{"formula": "MgCdZn2Te2Se2", "sg": "C2", "xc": "DD-RSH-CAM", "calculated energy gap [eV]": 2.57}
{"formula": "K2YO6I", "sg": "Fm-3m", "xc": "HSE06 hybrid DFT", "calculated smallest direct gap [eV]": 4.047}
{"formula": "2H-TaS2", "sg": "P6_3/mmc", "case": "+3% axial strain along [11-20] at fixed cross-section", "xc": "r2SCAN+D3(BJ)", "minimum optical phonon frequency ω_min at the Γ point (imaginary modes negative) [cm^-1]": 23.81}
{"formula": "LiLu2NbO6", "sg": "R3", "xc": "HSE06 hybrid DFT", "calculated energy gap [eV]": 5.50}
{"formula": "RbNa2SbO4", "sg": "I-42m", "xc": "mTASK", "CBM effective mass [m_0]": 0.75}
{"formula": "Cs2LiAuF6", "sg": "I4/mmm", "case": "+6.75% shear deformation between [110] and [001]", "xc": "DFT (PBEsol)", "remark": "without LO-TO splitting", "highest Γ-point phonon frequency [cm^-1]": 587}
{"formula": "Mg3In2O6", "sg": "R3m", "xc": "PET-MAD-S 1.6 (machine-learned potential)", "elastic tensor component C44 [GPa]": 54.49, "Poisson's ratio νH in the Hill approximation": 0.332, "longitudinal acoustic velocity (polycrystalline average) [km s⁻¹]": 6.531, "isotropic aggregate VS [km s⁻¹]": 3.278, "Debye temperature from elastic constants [K]": 468.5}
{"formula": "K3BAsP", "sg": "Cc", "xc": "DFT (PBEsol)", "static dielectric constant ε0": 9.6}
{"formula": "PtTe", "sg": "R-3m", "case": "+0.8% biaxial strain in the (0001) plane", "xc": "r2SCAN+rVV10", "density of states within about 0.2 eV of the Fermi energy [states/eV per atom]": 0.446, "Fermi-surface average of vF [10⁵ m/s]": 8.269}
{"formula": "InGa2AlAs4", "sg": "I-4", "xc": "vdW-DF-cx", "enthalpy of formation [eV atom⁻¹]": -0.33}
{"formula": "CdHg2Se3", "sg": "Cmc2_1", "xc": "DFT (PBEsol)", "enthalpy of formation [eV atom⁻¹]": -0.32}
{"formula": "CaCdBr2", "sg": "R-3m", "xc": "DFT (PBEsol)", "CBM effective mass [m_0]": 0.39}